| Formula | Space group | Theory | Total EPC strength λ | Electron MFP at room temperature [nm] |
|---|---|---|---|---|
| Y2InGe | Amm2 | r2SCAN | 0.359 | 5.433 |